Computed values

According to r²SCAN-D4//ωB97X-D3(BJ), the gas-phase ion-pair formation e⁻ + MoO2Cl2(OH2) → MoOCl2(OH2)⁺ + O⁻ + e⁻ (remark: not checked against measurements) has a thermochemical threshold energy at 0 K of 12.25 eV.

According to B2GP-PLYP-D3(BJ)//ωB97X-D3(BJ), the gas-phase ion-pair formation e⁻ + Fe(NO)2 → Fe(NO)⁺ + NO⁻ + e⁻ (remark: not checked against measurements) has a thermochemical threshold energy at 0 K of 9.36 eV.

According to r²SCAN-D4//ωB97X-D3(BJ), the electron-induced fragmentation of gas-phase AgI into I⁺, a neutral silver atom and 2 outgoing electrons (remark: not checked against measurements; includes a large, rough spin-orbit shift) has a thermochemical threshold energy at 0 K of 12.81 eV.

According to ωB97M-V//ωB97X-D3(BJ), the gas-phase dissociative ionization e⁻ + Al(OiPr) → Al + OiPr⁺ (rearranged) + 2 e⁻ (remark: not checked against measurements) has a thermochemical threshold energy at 0 K of 10.71 eV.

According to PBE0-D3(BJ)//ωB97X-D3(BJ), the dipolar dissociation (DD) channel e⁻ + CHF2I → I⁻ + [CHF2]⁺ + e⁻ (gas phase) (remark: not checked against measurements) has a thermochemical threshold energy at 0 K of 8.01 eV.

According to B2GP-PLYP-D3(BJ)//ωB97X-D3(BJ), the dipolar dissociation (DD) channel e⁻ + SiH2 → H⁻ + [SiH]⁺ + e⁻ (gas phase) (remark: not checked against measurements) has a thermochemical threshold energy at 0 K of 10.50 eV.

At the PBE0-D3(BJ)//ωB97X-D3(BJ) level, the gas-phase electron-impact dissociative ionization e + SbF3 → SbF2⁺ + F + 2e (remark: not checked against measurements) shows a thermochemical threshold energy at 0 K of 13.52 eV.

At the r²SCAN-D4//ωB97X-D3(BJ) level, dissociative electron ionisation of isolated MoO(OH) (products: MoO, OH⁺, 2 e⁻) (remark: not checked against measurements) shows a thermochemical threshold energy at 0 K of 17.88 eV.